First-principles data

Crystal	Symmetry	System	Method	Remark	Result
rhombohedral GeSc2STe3	R3m	(0001) in-plane biaxial strain of -0.5%	rVV10	-	density of states within about 0.2 eV of the Fermi level 0.270 states/eV per atom; energy relative to the unstrained cell 0.406 meV/atom; mean in-plane stress, positive in tension -0.488 GPa
rock-salt SnP	Fm-3m	-	WC+SOC	-	density of states within about 0.2 eV of the Fermi level 0.320 states/eV per atom; mean Fermi velocity 13.93 10⁵ m/s
tetragonal Rh3Ga2Al	P4/mmm	in the unit cell of Co3Ga2Al	PBEsol+SOC	-	density of states within about 0.2 eV of the Fermi level 0.272 states/eV per atom
PdNiCuSn	I-4m2	-	rev-vdW-DF2	-	density of states within about 0.2 eV of the Fermi level 0.462 states/eV per atom; mean Fermi velocity 6.169 10⁵ m/s
orthorhombic Si2Ge3C	Imm2	applied [010]–[100] shear of +2.25%	TPSS	-	density of states within about 0.2 eV of the Fermi level 0.039 states/eV per atom
monoclinic LaGaSi	C2/m	-	vdW-DF-cx	-	density of states within about 0.2 eV of the Fermi level 0.453 states/eV per atom
tetragonal YCo2Ge2	I4/mmm	+3% biaxial strain in (001), no Poisson relaxation	HSE06	-	density of states within about 0.2 eV of the Fermi level 0.251 states/eV per atom; energy relative to the unstrained cell 27.73 meV/atom; mean in-plane stress, positive in tension 9.024 GPa
InAlO3	Pm-3m	on the lattice of LaAlO3	MS2	-	density of states within about 0.2 eV of the Fermi level 0.305 states/eV per atom
orthorhombic Hf2TaSn	Cmcm	-	MS0	-	density of states within about 0.2 eV of the Fermi level 0.738 states/eV per atom
hexagonal WZrGe2	P-6m2	-	PBEsol	doubtful	density of states within about 0.2 eV of the Fermi level 0.508 states/eV per atom
cubic ZrCu2Zn	Fm-3m	-	LDA	-	density of states within about 0.2 eV of the Fermi level 0.311 states/eV per atom; mean Fermi velocity 5.685 10⁵ m/s; shear modulus (Hill average) 49.51 GPa; Young's modulus (Hill average) 134.2 GPa; elastic constant C11 195.0 GPa; elastic constant C12 133.7 GPa
cubic LiNi4Sb	F-43m	-	r2SCAN+rVV10	-	density of states within about 0.2 eV of the Fermi level 0.837 states/eV per atom
Ta5Si	Cmmm	-	BEEF-vdW	-	density of states within about 0.2 eV of the Fermi level 0.738 states/eV per atom
trigonal Ti2V	P-3m1	-	rev-vdW-DF2	-	density of states within about 0.2 eV of the Fermi level 1.856 states/eV per atom; mean Fermi velocity 2.250 10⁵ m/s
orthorhombic HfMoTi2N4	Pmm2	-	r2SCAN+D3(BJ)+SOC	-	density of states within about 0.2 eV of the Fermi level 0.470 states/eV per atom
SnGe	P3m1	at 4.5 GPa	r²SCAN	-	density of states within about 0.2 eV of the Fermi level 0.117 states/eV per atom
orthorhombic Sr2Pd3	Immm	-	BEEF-vdW	-	density of states within about 0.2 eV of the Fermi level 0.372 states/eV per atom
trigonal ScAu2AgGa2	P-3m1	-	HSE06	-	density of states within about 0.2 eV of the Fermi level 0.398 states/eV per atom
tetragonal Zr2Se	P4/nmm	-	revTPSS	-	density of states within about 0.2 eV of the Fermi level 0.749 states/eV per atom
InGa2	I4/mmm	-	r²SCAN	-	density of states within about 0.2 eV of the Fermi level 0.353 states/eV per atom; mean Fermi velocity 12.29 10⁵ m/s; Drude plasma energy (mean over directions) 10.75 eV; Drude plasma energy (in the basal plane) 11.33 eV; Drude plasma energy (along c) 9.502 eV; resistivity times mean free path, ρλ (mean over directions) 6.792 10⁻¹⁶ Ω m²
Mg2NbIn	P4/mmm	-	WC+SOC	-	density of states within about 0.2 eV of the Fermi level 0.397 states/eV per atom; mean Fermi velocity 4.256 10⁵ m/s
tetragonal ZrHf2Ru3	P4/mmm	-	r²SCAN	-	density of states within about 0.2 eV of the Fermi level 0.203 states/eV per atom; Drude plasma energy (mean over directions) 4.335 eV; Drude plasma energy (in the basal plane) 4.376 eV; Drude plasma energy (along c) 4.251 eV; resistivity times mean free path, ρλ (mean over directions) 21.06 10⁻¹⁶ Ω m²; resistivity times mean free path, ρλ (in the basal plane) 20.70 10⁻¹⁶ Ω m²
tetragonal SrZrAu2	P4/mmm	-	vdW-DF2	-	density of states within about 0.2 eV of the Fermi level 1.121 states/eV per atom; mean Fermi velocity 2.797 10⁵ m/s
tetragonal LuYRu2Si2	P4mm	-	r²SCAN	-	density of states within about 0.2 eV of the Fermi level 0.543 states/eV per atom; Drude plasma energy (mean over directions) 3.431 eV; Drude plasma energy (in the basal plane) 3.473 eV; Drude plasma energy (along c) 3.345 eV; resistivity times mean free path, ρλ (mean over directions) 16.67 10⁻¹⁶ Ω m²; resistivity times mean free path, ρλ (in the basal plane) 16.14 10⁻¹⁶ Ω m²
orthorhombic Cu3Ni	Pmm2	-	PBEsol	-	density of states within about 0.2 eV of the Fermi level 0.543 states/eV per atom; mean Fermi velocity 4.446 10⁵ m/s; Drude plasma energy (mean over directions) 5.775 eV; resistivity times mean free path, ρλ (mean over directions) 7.964 10⁻¹⁶ Ω m²
monoclinic Ni2B	C2/m	-	HSE06	-	density of states within about 0.2 eV of the Fermi level 0.297 states/eV per atom
tetragonal AgNi7	P4/mmm	-	PBEsol	-	density of states within about 0.2 eV of the Fermi level 1.518 states/eV per atom; spin polarisation near the Fermi level -76.42 %; shear modulus (Hill average) 86.81 GPa; Young's modulus (Hill average) 228.3 GPa; elastic constant C11 349.1 GPa; elastic constant C12 107.2 GPa
CaZnAl4	F-43m	on the lattice of CaMgAl4	AM05	-	density of states within about 0.2 eV of the Fermi level 0.475 states/eV per atom
trigonal HfMoS3Te	P3m1	-	PBEsol	-	density of states within about 0.2 eV of the Fermi level 0.309 states/eV per atom
AuAlF6	R-3	-	HSE06	doubtful: a missing or small moment may come from starting with too little spin, or none	density of states within about 0.2 eV of the Fermi level 0.869 states/eV per atom
CaLaPd	Cmcm	-	PBEsol	-	density of states within about 0.2 eV of the Fermi level 0.889 states/eV per atom; shear modulus (Hill average) 12.47 GPa; Young's modulus (Hill average) 33.52 GPa; Poisson's ratio (Hill average) 0.345; longitudinal speed of sound in a polycrystal 3.171 km/s; transverse speed of sound in a polycrystal 1.544 km/s
rhombohedral Ru2Cu	R32	-	optB88-vdW	-	density of states within about 0.2 eV of the Fermi level 1.356 states/eV per atom